Relaxed structures from a DFT study of these cases:
- atomic S on the Pd(111) surface; 1.7 S atoms/nm²
- subsurface interstitial S under the Pd(111) surface; 1.7 S atoms/nm²
- inward diffusion of S at the Pd(111) surface; 1.7 S atoms/nm²
- outward diffusion of S at the Pd(111) surface; 1.7 S atoms/nm²
- the transition state for diffusion of S into the Pd(111) surface; 1.7 S atoms/nm²

They can include metastable forms, forms that only their symmetry keeps from distorting, and reference structures, such as a clean host or a free molecule. Many lattices were held, and may come from another functional. Learned potentials proposed many of the starting structures, and made any amorphous part.

A slab (54 Pd and 1 S atoms), relaxed in rev-vdW-DF2 with the first 18 atoms held:
55
Lattice="8.2915 0 0 -4.1457 7.1806 0 0 0 24.8" pbc="T T F"
Pd 0 1.596 5.5
Pd 2.764 1.596 5.5
Pd 5.528 1.596 5.5
Pd -1.382 3.989 5.5
Pd 1.382 3.989 5.5
Pd 4.146 3.989 5.5
Pd -2.764 6.383 5.5
Pd 0 6.383 5.5
Pd 2.764 6.383 5.5
Pd 1.382 0.798 7.757
Pd 4.146 0.798 7.757
Pd 6.91 0.798 7.757
Pd 0 3.191 7.757
Pd 2.764 3.191 7.757
Pd 5.528 3.191 7.757
Pd -1.382 5.585 7.757
Pd 1.382 5.585 7.757
Pd 4.146 5.585 7.757
Pd 5.527 0 10.007
Pd 8.291 0 10.007
Pd -1.382 2.394 10.006
Pd 1.379 2.395 9.997
Pd 4.148 2.395 9.996
Pd -2.764 4.787 10.006
Pd -0.001 4.786 10.006
Pd 2.763 4.787 10.007
Pd -1.382 7.177 9.996
Pd 2.764 1.595 12.232
Pd 0.003 1.596 12.257
Pd 5.524 1.596 12.257
Pd -1.382 3.989 12.26
Pd 1.382 3.986 12.257
Pd 4.144 3.986 12.257
Pd -2.762 6.385 12.257
Pd -0.002 6.384 12.257
Pd 2.763 6.382 12.263
Pd 1.382 0.797 14.521
Pd 4.146 0.797 14.521
Pd 6.91 0.798 14.506
Pd 0.002 3.189 14.507
Pd 2.764 3.191 14.521
Pd 5.527 3.189 14.507
Pd -1.382 5.585 14.506
Pd 1.382 5.583 14.506
Pd 4.147 5.583 14.506
Pd 0.058 0.031 16.804
Pd 5.473 0.031 16.805
Pd -1.381 2.413 16.769
Pd 1.385 2.391 16.78
Pd 4.145 2.391 16.781
Pd 2.765 4.719 16.804
Pd -2.745 4.775 16.769
Pd -0.017 4.775 16.768
Pd -1.38 7.18 16.78
S 2.766 6.381 18.312

A slab (54 Pd and 1 S atoms), relaxed in rev-vdW-DF2 with the first 18 atoms held:
55
Lattice="8.2915 0 0 -4.1457 7.1806 0 0 0 24.8" pbc="T T F"
Pd 0 1.596 5.5
Pd 2.764 1.596 5.5
Pd 5.528 1.596 5.5
Pd -1.382 3.989 5.5
Pd 1.382 3.989 5.5
Pd 4.146 3.989 5.5
Pd -2.764 6.383 5.5
Pd 0 6.383 5.5
Pd 2.764 6.383 5.5
Pd 1.382 0.798 7.757
Pd 4.146 0.798 7.757
Pd 6.91 0.798 7.757
Pd 0 3.191 7.757
Pd 2.764 3.191 7.757
Pd 5.528 3.191 7.757
Pd -1.382 5.585 7.757
Pd 1.382 5.585 7.757
Pd 4.146 5.585 7.757
Pd 2.764 0 10.008
Pd -1.382 2.394 9.996
Pd 1.384 2.395 10.005
Pd 4.143 2.395 10.005
Pd -2.764 4.787 10.008
Pd 0 4.787 10.008
Pd 2.763 4.784 10.005
Pd -4.145 7.18 9.996
Pd 1.381 7.18 9.996
Pd 0 1.595 12.243
Pd 5.528 1.595 12.243
Pd 2.764 6.382 12.243
Pd 2.764 1.595 12.266
Pd -1.382 3.985 12.258
Pd 1.382 3.989 12.266
Pd 4.146 3.989 12.266
Pd -2.766 6.384 12.258
Pd 0.003 6.384 12.258
Pd 1.382 0.799 14.516
Pd 4.146 0.799 14.516
Pd 6.91 0.797 14.483
Pd 0.003 3.189 14.516
Pd 2.764 3.19 14.514
Pd 5.526 3.189 14.515
Pd -1.381 5.584 14.497
Pd 1.385 5.583 14.516
Pd 4.144 5.583 14.516
Pd 2.765 0.048 16.813
Pd 5.548 0.009 16.76
Pd 8.273 0.009 16.76
Pd 1.384 2.391 16.784
Pd 4.145 2.392 16.784
Pd 6.91 2.369 16.76
Pd 0.046 4.759 16.813
Pd 2.765 4.783 16.784
Pd 5.485 4.759 16.812
S -1.381 5.582 18.336

A slab (54 Pd and 1 S atoms), relaxed in rev-vdW-DF2 with the first 18 atoms held:
55
Lattice="8.2915 0 0 -4.1457 7.1806 0 0 0 24.8" pbc="T T F"
Pd 0 1.596 5.5
Pd 2.764 1.596 5.5
Pd 5.528 1.596 5.5
Pd -1.382 3.989 5.5
Pd 1.382 3.989 5.5
Pd 4.146 3.989 5.5
Pd -2.764 6.383 5.5
Pd 0 6.383 5.5
Pd 2.764 6.383 5.5
Pd 1.382 0.798 7.757
Pd 4.146 0.798 7.757
Pd 6.91 0.798 7.757
Pd 0 3.191 7.757
Pd 2.764 3.191 7.757
Pd 5.528 3.191 7.757
Pd -1.382 5.585 7.757
Pd 1.382 5.585 7.757
Pd 4.146 5.585 7.757
Pd 5.523 0 9.993
Pd 8.286 -0.001 10.005
Pd 1.377 2.392 10.008
Pd 4.143 2.39 9.993
Pd 6.904 2.391 9.996
Pd -0.005 4.786 10.008
Pd 2.76 4.785 10.007
Pd 5.524 4.784 10.005
Pd -1.385 7.18 10.006
Pd 5.521 1.593 12.245
Pd -0.01 1.595 12.259
Pd 2.762 1.595 12.258
Pd -1.389 3.983 12.26
Pd 1.377 3.987 12.262
Pd 4.141 3.98 12.253
Pd -2.768 6.382 12.256
Pd -0.003 6.383 12.258
Pd 2.752 6.385 12.253
Pd 1.382 0.847 14.544
Pd 4.152 0.803 14.536
Pd 6.906 0.802 14.533
Pd 0.002 3.195 14.518
Pd 2.761 3.192 14.517
Pd 5.529 3.188 14.535
Pd -1.343 5.564 14.547
Pd 1.379 5.584 14.517
Pd 4.098 5.559 14.518
S -2.8 6.37 16.064
Pd -1.354 2.408 16.785
Pd 1.396 2.421 16.826
Pd 4.149 2.415 16.782
Pd 0.032 4.785 16.826
Pd 2.77 4.791 16.821
Pd 1.403 7.174 16.782
Pd 2.933 0.097 17.258
Pd 5.551 4.609 17.345
Pd 8.148 0.108 17.36

A slab (54 Pd and 1 S atoms), relaxed in rev-vdW-DF2 with the first 18 atoms held:
55
Lattice="8.2915 0 0 -4.1457 7.1806 0 0 0 24.8" pbc="T T F"
Pd 0 1.596 5.5
Pd 2.764 1.596 5.5
Pd 5.528 1.596 5.5
Pd -1.382 3.989 5.5
Pd 1.382 3.989 5.5
Pd 4.146 3.989 5.5
Pd -2.764 6.383 5.5
Pd 0 6.383 5.5
Pd 2.764 6.383 5.5
Pd 1.382 0.798 7.757
Pd 4.146 0.798 7.757
Pd 6.91 0.798 7.757
Pd 0 3.191 7.757
Pd 2.764 3.191 7.757
Pd 5.528 3.191 7.757
Pd -1.382 5.585 7.757
Pd 1.382 5.585 7.757
Pd 4.146 5.585 7.757
Pd 0.019 0.011 10
Pd 2.746 0.011 10.001
Pd 5.528 0 9.974
Pd -1.363 2.405 9.999
Pd 1.382 2.393 10.036
Pd 4.127 2.405 9.999
Pd 0 4.766 10.001
Pd 2.764 4.766 9.999
Pd -2.764 4.788 10.058
Pd 5.528 1.709 12.194
Pd -0.095 6.328 12.2
Pd 2.862 6.326 12.196
Pd 0.013 1.603 12.335
Pd 2.751 1.603 12.334
Pd -1.374 3.986 12.346
Pd 1.382 3.973 12.333
Pd 4.14 3.986 12.346
Pd -2.763 6.391 12.347
S 5.532 0.005 13.545
Pd 1.383 0.781 14.636
Pd -0.015 3.202 14.635
Pd 2.781 3.202 14.634
Pd 5.529 3.21 14.661
Pd -1.396 5.577 14.662
Pd 4.162 5.578 14.661
Pd 4.04 0.86 14.858
Pd 7.018 0.861 14.864
Pd 1.383 5.463 14.856
Pd 1.384 2.397 16.88
Pd -2.761 4.792 16.936
Pd -1.384 2.428 17.039
Pd 4.153 2.427 17.036
Pd -0.025 4.78 17.036
Pd 2.794 4.78 17.035
Pd -4.12 7.166 17.041
Pd -1.402 7.166 17.039
Pd 5.53 0.003 17.087

A slab (54 Pd and 1 S atoms), relaxed in rev-vdW-DF2 with the first 18 atoms held:
55
Lattice="8.2915 0 0 -4.1457 7.1806 0 0 0 24.8" pbc="T T F"
Pd 0 1.596 5.5
Pd 2.764 1.596 5.5
Pd 5.528 1.596 5.5
Pd -1.382 3.989 5.5
Pd 1.382 3.989 5.5
Pd 4.146 3.989 5.5
Pd -2.764 6.383 5.5
Pd 0 6.383 5.5
Pd 2.764 6.383 5.5
Pd 1.382 0.798 7.757
Pd 4.146 0.798 7.757
Pd 6.91 0.798 7.757
Pd 0 3.191 7.757
Pd 2.764 3.191 7.757
Pd 5.528 3.191 7.757
Pd -1.382 5.585 7.757
Pd 1.382 5.585 7.757
Pd 4.146 5.585 7.757
Pd 2.761 0.001 10.008
Pd 5.523 0 10.005
Pd 8.288 0.002 10.005
Pd -1.384 2.398 10.005
Pd 1.378 2.395 9.996
Pd 4.144 2.395 10.001
Pd -2.766 4.79 10.007
Pd -0.006 4.791 10
Pd 2.76 4.79 9.996
Pd 1.373 3.994 12.233
Pd 0.001 1.6 12.253
Pd 2.761 1.601 12.252
Pd 5.527 1.596 12.253
Pd -1.392 3.994 12.269
Pd 4.14 3.99 12.25
Pd -2.765 6.384 12.262
Pd -0.008 6.391 12.271
Pd 2.761 6.38 12.254
Pd 1.397 0.789 14.513
Pd 4.151 0.781 14.533
Pd 6.959 0.768 14.505
Pd 0.019 3.192 14.502
Pd 2.762 3.191 14.499
Pd 5.546 3.194 14.524
Pd -1.38 5.583 14.54
Pd 1.39 5.566 14.504
Pd 4.159 5.573 14.514
S 4.898 1.972 16.396
Pd 1.392 2.379 16.752
Pd 5.538 4.744 16.833
Pd 0.016 4.775 16.778
Pd 2.774 4.782 16.756
Pd -4.055 7.122 16.795
Pd -1.35 7.179 16.833
Pd -1.239 2.359 16.873
Pd 1.473 7.078 16.87
Pd 3.686 2.646 18.047

A slab (54 Pd and 1 S atoms), relaxed in rev-vdW-DF2 with the first 18 atoms held:
55
Lattice="8.2915 0 0 -4.1457 7.1806 0 0 0 24.8" pbc="T T F"
Pd 0 1.596 5.5
Pd 2.764 1.596 5.5
Pd 5.528 1.596 5.5
Pd -1.382 3.989 5.5
Pd 1.382 3.989 5.5
Pd 4.146 3.989 5.5
Pd -2.764 6.383 5.5
Pd 0 6.383 5.5
Pd 2.764 6.383 5.5
Pd 1.382 0.798 7.757
Pd 4.146 0.798 7.757
Pd 6.91 0.798 7.757
Pd 0 3.191 7.757
Pd 2.764 3.191 7.757
Pd 5.528 3.191 7.757
Pd -1.382 5.585 7.757
Pd 1.382 5.585 7.757
Pd 4.146 5.585 7.757
Pd 0.002 -0.001 9.996
Pd 1.383 2.387 9.999
Pd 4.147 2.389 10.003
Pd 6.907 2.391 9.998
Pd -2.762 4.783 10.008
Pd -0.004 4.783 10.009
Pd 2.765 4.784 9.998
Pd -1.375 7.176 10.01
Pd 1.385 7.179 10.003
Pd -0.011 1.591 12.247
Pd 1.381 3.976 12.237
Pd 2.784 6.378 12.244
Pd 2.764 1.579 12.264
Pd 5.514 1.578 12.264
Pd -1.395 3.997 12.276
Pd 4.15 3.982 12.253
Pd -2.745 6.379 12.256
Pd -0.006 6.357 12.273
Pd 1.439 5.588 14.448
Pd 6.876 0.805 14.517
Pd -0.029 3.214 14.457
Pd 2.765 3.199 14.49
Pd 5.509 3.165 14.504
Pd 4.228 5.591 14.513
Pd 4.079 0.702 14.554
Pd 1.332 0.847 14.56
S -1.67 6.081 15.179
Pd -0.127 4.921 16.562
Pd 2.75 4.879 16.723
Pd 5.492 0.057 16.815
Pd 8.216 0.084 16.841
Pd -1.419 2.465 16.779
Pd 1.318 2.483 16.763
Pd 4.1 2.471 16.776
Pd 5.455 4.845 16.864
Pd 2.689 0.152 17.066
Pd 1.186 4.24 18.681

A slab (54 Pd and 1 S atoms), relaxed in rev-vdW-DF2 with the first 18 atoms held:
55
Lattice="8.2915 0 0 -4.1457 7.1806 0 0 0 24.8" pbc="T T F"
Pd 0 1.596 5.5
Pd 2.764 1.596 5.5
Pd 5.528 1.596 5.5
Pd -1.382 3.989 5.5
Pd 1.382 3.989 5.5
Pd 4.146 3.989 5.5
Pd -2.764 6.383 5.5
Pd 0 6.383 5.5
Pd 2.764 6.383 5.5
Pd 1.382 0.798 7.757
Pd 4.146 0.798 7.757
Pd 6.91 0.798 7.757
Pd 0 3.191 7.757
Pd 2.764 3.191 7.757
Pd 5.528 3.191 7.757
Pd -1.382 5.585 7.757
Pd 1.382 5.585 7.757
Pd 4.146 5.585 7.757
Pd -0.001 0.002 10.005
Pd 2.766 0.003 10.002
Pd 5.531 0.003 9.997
Pd -1.383 2.395 9.99
Pd 1.384 2.396 10.005
Pd 4.15 2.397 9.994
Pd -2.764 4.788 10.005
Pd 0.001 4.789 10.006
Pd 2.766 4.789 10.012
Pd -0.007 1.601 12.249
Pd 2.772 1.604 12.248
Pd 5.533 1.6 12.245
Pd -1.384 3.986 12.253
Pd 1.381 3.99 12.262
Pd 4.148 3.992 12.268
Pd -2.766 6.384 12.253
Pd 0.006 6.389 12.252
Pd 2.764 6.387 12.268
Pd 4.142 0.794 14.521
Pd 6.893 0.79 14.541
Pd 1.375 0.852 14.506
Pd -0.016 3.185 14.517
Pd 2.751 3.193 14.52
Pd 5.513 3.176 14.541
Pd -1.353 5.557 14.524
Pd 1.372 5.574 14.519
Pd 4.104 5.563 14.58
S -2.705 6.454 16.075
Pd 4.065 2.344 16.784
Pd 1.322 2.352 16.825
Pd 6.864 2.36 16.788
Pd -0.056 4.746 16.815
Pd 2.667 4.725 16.835
Pd 1.305 7.127 16.787
Pd 5.448 4.578 17.197
Pd 8.059 0.027 17.262
Pd 2.883 0.055 17.498

A slab (54 Pd and 1 S atoms), relaxed in rev-vdW-DF2 with the first 18 atoms held:
55
Lattice="8.2915 0 0 -4.1457 7.1806 0 0 0 24.8" pbc="T T F"
Pd 0 1.596 5.5
Pd 2.764 1.596 5.5
Pd 5.528 1.596 5.5
Pd -1.382 3.989 5.5
Pd 1.382 3.989 5.5
Pd 4.146 3.989 5.5
Pd -2.764 6.383 5.5
Pd 0 6.383 5.5
Pd 2.764 6.383 5.5
Pd 1.382 0.798 7.757
Pd 4.146 0.798 7.757
Pd 6.91 0.798 7.757
Pd 0 3.191 7.757
Pd 2.764 3.191 7.757
Pd 5.528 3.191 7.757
Pd -1.382 5.585 7.757
Pd 1.382 5.585 7.757
Pd 4.146 5.585 7.757
Pd 5.527 0.003 9.998
Pd -1.381 2.391 10.002
Pd 1.383 2.393 9.997
Pd 4.149 2.394 10.003
Pd -2.759 4.783 10.01
Pd -0.001 4.791 10.009
Pd 2.767 4.788 9.999
Pd -1.38 7.179 10.008
Pd 4.145 7.178 9.996
Pd 0.007 1.577 12.243
Pd 1.387 3.992 12.236
Pd 2.757 6.39 12.247
Pd 2.766 1.591 12.253
Pd 5.53 1.612 12.263
Pd -1.368 4.004 12.274
Pd 4.155 3.994 12.264
Pd -2.756 6.365 12.257
Pd -0.018 6.387 12.275
Pd 0.02 3.134 14.449
Pd 1.405 0.722 14.512
Pd 4.15 0.819 14.503
Pd 6.88 0.815 14.516
Pd 2.752 3.18 14.491
Pd 1.342 5.591 14.457
Pd 5.571 3.286 14.555
Pd 4.075 5.596 14.559
S -1.956 5.564 15.176
Pd -0.183 4.816 16.568
Pd 1.289 2.351 16.727
Pd 8.175 0.014 16.838
Pd 4.05 2.382 16.777
Pd 6.835 2.384 16.814
Pd 2.652 4.789 16.76
Pd 1.294 7.166 16.778
Pd 2.67 0.021 16.854
Pd 5.353 4.765 17.067
Pd 1.077 4.033 18.686
